Formula; Symmetry; System; Functional; Remark; Work function φ [eV]
LaScZn₂; P4/mmm, tetragonal; (110) surface plane, 4.9 Å film; r2SCAN+SOC; -; 3.21
VGaO2; -; (11-20) film, about 8 Å thick (on the ordered crystal's own axes); PBEsol; -; 3.92
W₂Ga₂Al₇; C2/m, monoclinic; (010) surface plane, 12.2 Å film; optB86b-vdW; -; 4.17
Ba2Ir3O8; C2/m; (110) surface, 5.6 Å film; SG4; -; 3.04
TiSnS₃Se; -; neutral S-site vacancy (site 2 of 3) in a sheet, 36-atom cell; HISS; doubtful: this k-mesh is coarse for a metal; 5.67
Sr₂NiCu; R3m, rhombohedral; (112̄0) surface plane, 6.2 Å film; PBEsol; -; 3.02
PtAg₂Cu₄; R3m, rhombohedral; (112̄0) surface plane, 5.4 Å film; rev-vdW-DF2; -; 4.76
ScAgGa; -; (100) slab, about 9 Å thick ({11-20} on the underlying hexagonal axes), with Au for the outermost Ag; BEEF-vdW; -; 4.57
LaPd₈In₂; P1̄, triclinic; (010) surface plane, 18.5 Å film; PBEsol; -; 4.64
LaAuCu₂; R3m, rhombohedral; (112̄0) surface plane, 6.4 Å film; PBEsol; -; 3.54
Ti2VSi2Ge; Cmmm; (010) surface, 10.7 Å film; vdW-DF-cx; -; 3.99
CuAl4; R-3m; (0001) surface, 11.1 Å film; PBEsol; -; 3.98
CaCo₂Si₂; I4/mmm, tetragonal; (100) surface plane, 9.6 Å film; HSEsol; -; 4.11
ZrMoSi; Pnma; (010) surface, 3.5 Å film; mBEEF; -; 3.81
Ta2WCo9; P-3m1; (0001) surface, 18.6 Å film; HSE06; -; 5.06
Sr₂AgZn; P4/mmm, tetragonal; (110) surface plane, 10.9 Å film; PBEsol; -; 2.74
SrMgHfPt₂; I4̄m2, tetragonal; (100) surface plane, 8.7 Å film; PBEsol; -; 3.43
VMoC; P3m1, trigonal; (112̄0) surface plane, 7.4 Å film; HSEsol; -; 3.85
AuZn₅; P6̄2m, hexagonal; (101̄0) surface plane, 16.5 Å film; HSE03; -; 3.71
AlNbC2; R-3m; (10-10) surface, 9.0 Å film; HISS; -; 4.63
Ta₃W₂Mo; P3m1, trigonal; (112̄0) surface plane, 4.6 Å film; r2SCAN+SOC; -; 4.69
Co₂PtNi; I4/mmm, tetragonal; (100) surface plane, 3.6 Å film; LDA+SOC; -; 5.30
Au₂Ag₇Ga₂; C2/m, monoclinic; (010) surface plane, 4.0 Å film; r²SCAN; doubtful; 4.25
Sr₄IrAu; P4/mmm, tetragonal; (101) surface plane, 8.5 Å film; PBEsol; -; 2.55
WMo; Fd-3m; (111) surface, 7.3 Å film; r2SCAN+SOC; -; 4.29
RuCo₃; P3̄m1, trigonal; (101̄0) surface plane, 11.1 Å film; PBEsol; -; 4.88
Nb₂Pd; I4/mcm, tetragonal; (100) surface plane, 12.6 Å film; PBEsol; -; 4.22
ZrNi₂Si; P6₃/mmc, hexagonal; (101̄0) surface plane, 10.2 Å film; PBEsol; -; 3.73
niobium(IV) telluride; P6₃/mmc, hexagonal; freestanding sheet, 2 layers; rVV10; doubtful; 5.26
Sc4CoPd2Zn; R-3m; (10-10) surface, 5.3 Å film; r²SCAN; -; 3.39
TiRu2Si; -; (110) film, about 15 Å thick, with Sn for the outermost Si; PBEsol; -; 4.35
Ta3WMn2; -; (101) film, about 12 Å thick ({310} on the underlying cubic axes); PBEsol; -; 4.27